Computed values

Q: What does HSE06 + SOC give for holes in Ba₂O₆PdTi (space group Fm-3m)?
A: The Seebeck coefficient S at T = 300 K and doping concentration 1e+18 cm⁻³ is 762 μV K⁻¹, the Seebeck coefficient S at T = 300 K and doping concentration 1e+19 cm⁻³ is 564 μV K⁻¹, the Seebeck coefficient S at T = 300 K and doping concentration 1e+20 cm⁻³ is 367 μV K⁻¹ and the Seebeck coefficient S at T = 300 K and doping concentration 1e+21 cm⁻³ is 187 μV K⁻¹.

Q: What does r2SCAN+U+rVV10 give for CrF5 (space group Pbcm)?
A: The percent a-axis strain at 1% volumetric strain is 0.48, the axial strain εb (%) at a volume strain of 1% is 0.42 and the linear strain along c (%) per 1% increase in volume is 0.10.

Task: estimate the r2SCAN + SOC result for holes in Ca₆Ge₂O (space group Fm-3m) (remark: The undoped crystal's own electrons and holes change the coefficient by 10 μV/K or more up to 10¹⁹ per cm³ at 600 K and up to 10²⁰ at 900 K, and the second set's often at heavier doping and lower temperature too. Those values, of which some even have their sign reversed, hang on the gap, and on giving electrons and holes the same relaxation time. r2SCAN usually makes a gap too narrow. HSE06 gives these bands a gap of 0.79 eV).
Answer: Seebeck coefficient S at T = 300 K and doping concentration 1e+18 cm⁻³ 706 μV K⁻¹, Seebeck coefficient S at T = 300 K and doping concentration 1e+19 cm⁻³ 508 μV K⁻¹, Seebeck coefficient S at T = 300 K and doping concentration 1e+20 cm⁻³ 313 μV K⁻¹ and Seebeck coefficient S at T = 300 K and doping concentration 1e+21 cm⁻³ 133 μV K⁻¹

Q: What does r2SCAN give for NaO₂Tl (space group R-3m)?
A: The one-dimensional rms displacement of Na atoms at 298 K is 0.109 angstrom, the one-dimensional rms displacement of Tl atoms at 298 K is 0.076 angstrom and the one-dimensional rms displacement of O atoms at 298 K is 0.089 angstrom.